With PBEsol, we obtain for In diffusion in bulk hcp Ru (remark: the same calculation in r2SCAN missed its lab check) an activation energy for migration of the In–vacancy pair on Ru sites of 2.56 eV.